{"compound": "Cu2O(100) with 5.6×10¹⁴ cm⁻² bridging OH (copper native oxide model)", "system": "reaction [C2H5O]* + HfCl4 → Cl* + [C2H5O]HfCl3 at a full inhibitor layer of ethanol (bound by EtOH + OH* → C2H5O* + H2O; 5.6 per nm²), less one molecule per cell,, 1.43 nm² cell, gas at 10 Pa", "method": "transition-state theory on optB88-vdW//r2SCAN+rVV10", "remark": "not checked against measurements; from a constrained structure, not a true saddle; in the adsorbed product the ligand only bridges to the surface; other bonds change too; with estimated vibrations", "log₁₀ of the net reaction rate per surface site (s⁻¹) at 150 °C, side reactions ignored": 0.0, "log₁₀ of the net reaction rate per surface site (s⁻¹) at 250 °C, side reactions ignored": -0.1, "log₁₀ of the net reaction rate per surface site (s⁻¹) at 350 °C, side reactions ignored": -0.1}
{"compound": "α-quartz silica", "space_group": "P3_221", "system": "nitrogen at an interstitial site, net spin 1 μB at charge 0 and 0 μB at charge -1", "method": "r²SCAN", "remark": "such energies were too low in their lab check", "vertical emission energy for radiative electron capture at charge state 0 [eV]": 0.62, "vertical excitation energy from the defect level to the CBM, initial charge state -1 [eV]": 4.99, "vertical emission energy for radiative hole capture at charge state -1 [eV]": 1.62, "optical ionization energy (vertical) for hole detrapping from charge 0 [eV]": 5.99}
{"compound": "CaF2-type nickel disilicide", "system": "vanadium incorporated on the nickel sublattice", "method": "RPBE", "remark": "not checked against measurements", "relaxation volume [Å^3]": 3.7, "solute local moment [μB]": 0.8, "ΔM_tot (defective minus pristine cell) [μB]": 1.2, "dE_f/dε for biaxial strain in the (001) plane, tension positive [meV/%]": -18, "strain derivative of the defect formation energy under uniaxial tension along [100] [meV/%]": -5}
{"compound": "zinc-blende boron phosphide", "system": "antimony incorporated on the boron sublattice, charge +1, 1 unpaired electron", "method": "HSE", "remark": "from a small supercell, whose images affect the defect strongly", "Sb self-force constant along the softest principal axis [eV/Å²]": 22.5, "intermediate principal on-site spring constant k_mid of antimony [eV/Å²]": 22.8, "largest eigenvalue of the on-site force-constant matrix of Sb [eV/Å²]": 22.8}
{"compound": "the gas-phase dissociative electron attachment e⁻ + H2SO4 → SO2(OH)⁻ + OH", "system": "parent molecule: sulfuric acid", "method": "CCSD(T)//ωB97X-D3(BJ)", "remark": "not checked against measurements", "thermodynamic energy threshold E_thr at 0 K [eV]": 0.61}
{"compound": "aniline adsorbed on Si(100)-(2×1), with one OH and one H on each dimer, and every OH on the same side of the row", "system": "coverage 0.85 per nm², intact", "method": "r2SCAN+rVV10", "min. d(H···N), H-bond with surface O-H as the donor [Å]": 1.73, "largest C-N bond length change, adsorbed minus free molecule [Å]": 0.020, "largest N-H bond length change, adsorbed minus free molecule [Å]": 0.012}
{"compound": "Ga2O3 with an amorphous structure", "system": "O atom (neighbours Ga at 1.82 Å (which has 4 O), Ga at 1.86 Å (5 O), Ga at 2.29 Å (5 O); 2.46 Å from the defect) at an O vacancy (charge +1; the missing O was bonded to 3 Ga; nearest metals Ga at 1.7 Å, Ga at 2.0 Å, Ga at 2.8 Å, Ga at 3.1 Å and Ga at 3.4 Å)", "method": "HSE06 on r2SCAN geometries", "remark": "not checked against measurements; a learned potential made the glass; it may ionize in a larger cell; this form is never the stable one in HSE06", "contact hyperfine parameter for O-17 [MHz]": -75.0, "oxygen-17 principal hyperfine parameter A of smallest magnitude [MHz]": -67.2, "principal ¹⁷O HFCC (middle in magnitude) [MHz]": -67.4, "principal ¹⁷O hyperfine coupling constant of largest magnitude [MHz]": -90.3}
{"compound": "In2O3 with an amorphous structure", "system": "O atom (neighbours In at 2.12 Å (which has 5 O), In at 2.13 Å (5 O), In at 2.19 Å (6 O), In at 2.26 Å (6 O)), defect-free, quenched sample 4, 1 eV broadening, energy scale calibrated to ZnO's measured peak", "method": "LAK with a full core hole on r2SCAN geometries", "remark": "not checked against measurements; a learned potential made the glass", "O K-edge XANES peak height (absolute cross section, peak 1 of 3) [Mb]": 1.06, "absolute height of the 2nd of 3 peaks in the oxygen K-edge absorption spectrum [Mb]": 0.83, "maximum cross-section of the 3rd of 3 peaks in the O K-edge absorption spectrum [Mb]": 0.33}
{"compound": "C2H4 adsorbate layer on Si-terminated IrSi(011), indexed with b < a < c", "system": "1.57 nm² cell", "method": "RPBE//rev-vdW-DF2", "remark": "not checked against measurements; a forced packing, past saturation", "average adsorption energy per adsorbate at a coverage of 6.4 nm⁻² (negative if bound) [eV]": 0.07, "average adsorption energy per adsorbate at a coverage of 7.6 nm⁻² (negative if bound) [eV]": 0.79}
{"compound": "RhCl2* on Cl-precovered Rh(211), 3.7 Cl nm⁻²", "system": "1.07 nm² cell", "method": "RPBE//rev-vdW-DF2", "remark": "the same calculation in rev-vdW-DF2 missed its lab check on clean surfaces", "formation energy E_f with respect to solid rhodium and gaseous HCl and H2 [eV]": -0.74, "adsorption energy relative to that on the clean surface (positive = destabilized) [eV]": 0.72}
{"compound": "Pd in place of one Sc atom 2.6 Å below the Al/Sc-terminated Al3Sc(111) surface", "method": "r2SCAN+rVV10 on rescaled rev-vdW-DF2 geometries", "remark": "the same calculation in rev-vdW-DF2 missed its lab check on pure metals", "ΔE_sub (Pd from Pd(s), Sc to Sc(s)) [eV]": 0.85, "energy change on moving the impurity to this site from an equivalent site 4.9 Å below the surface [eV]": -0.58}
{"compound": "HZO", "space_group": "Pc", "system": "silicon incorporated on the hafnium sublattice paired with the oxygen vacancy, an ordered alloy, in its lowest form at each charge", "method": "HSE", "remark": "not checked against measurements", "trace of the relaxation volume tensor for q = -1, E_F at the VBM [Å^3]": 2.8, "relaxation volume ΔV_rel of the -1 charge state, Fermi energy at the conduction band edge [Å^3]": 1.0}